Computed values

With r²SCAN, we obtain for Te substituting for As (site 3 of 3) in Ga2Al4P3As3 (Pm) (1 in 6) an a of 6.871 Å, a cell parameter along the b axis of 3.988 Å, a cell length c of 9.662 Å, a mean dopant–neighbour distance over the 4 closest atoms of 2.665 Å and a volumetric strain based on volume per atom of 2.205 %.

With r²SCAN, we obtain for Ba₆Sr₅Mg (C2/m) an a of 12.99 Å, a cell parameter along the b axis of 18.94 Å, a cell length c of 6.526 Å, a ρ of 3.077 g/cm3, a mean nearest-neighbour distance of 4.024 Å and a mean nearest-neighbour (NN) distance of magnesium for a coordination number of 8 of 3.878 Å.

Calculations on Zr₂TiCN₂ (P3m1) with r²SCAN yield an a of 3.207 Å and a cell length c of 7.782 Å.

With r²SCAN, we obtain for Pd₃Au₃Ag₃InSn₅ (R3) (remark: doubtful: the k-mesh, or the interpolation on it, may be too coarse) an a of 7.837 Å and a cell length c of 17.36 Å.

With r²SCAN, we obtain for Mo_V (site 2 of 3) in Ba₂V₃O₉ (P2₁) (1 of 6 replaced) an a of 8.634 Å, a cell parameter along the b axis of 5.802 Å, a cell length c of 9.519 Å, a mean dopant–neighbour distance over the 4 closest atoms of 1.767 Å and a volumetric strain based on volume per atom of 2.807 %.

Calculations on a (101)-oriented slab of CoAu₅ (roughly 11 Å in thickness, corresponding to a {331} face of the cubic parent) with PBEsol yield an a of 2.860 Å, a cell parameter along the b axis of 12.07 Å, a mean nearest-neighbour distance of 2.645 Å and a thickness between the outermost atoms of 10.06 Å.

Calculations on ordered Si₀.₅Sn₀.₅ (Pmm2) with r²SCAN yield an a of 4.210 Å, a cell parameter along the b axis of 4.249 Å and a cell length c of 18.12 Å.

Calculations on Ga_Pt in Hf₃PtS₈ (P3̄m1) (1 of 4 replaced) with r2SCAN+rVV10 yield an a of 3.601 Å, a cell length c of 22.79 Å, a mean dopant–neighbour distance over the 6 closest atoms of 2.472 Å and a volumetric strain based on volume per atom of -0.262 %.

With r²SCAN, we obtain for As_Si in Ir₃NiSi₂ (P4̄m2) (1 of 8 replaced) an a of 3.928 Å, a cell length c of 5.561 Å, a mean dopant–neighbour distance over the 8 closest atoms of 2.435 Å and a volumetric strain based on volume per atom of 0.888 %.

Calculations on Al-site Bi in Heusler NbRu2Al (1 in 8) with r²SCAN yield an a of 6.191 Å, a mean dopant–neighbour distance over the 8 closest atoms of 2.748 Å and a volumetric strain based on volume per atom of 1.812 %.

With HSE06, we obtain for wurtzite MgSe (P6₃mc) an a of 4.222 Å, a cell length c of 6.804 Å, a ρ of 3.265 g/cm3, a mean nearest-neighbour distance of 2.573 Å and a mean nearest-neighbour (NN) distance of magnesium for a coordination number of 4 of 2.574 Å. When MgSe (P63mc) is measured, a = 4.145, c = 6.723 Å (hexagonal). When MgSe (phase not stated) is measured, the density is 4.21 g/cm³.

With r2SCAN+D3(BJ), we obtain for I_Se in BeSe (P4/nmm) (1 of 16 replaced) an a of 3.652 Å, a cell length c of 5.587 Å, a mean dopant–neighbour distance over the 4 closest atoms of 2.621 Å and a volumetric strain based on volume per atom of 1.099 %.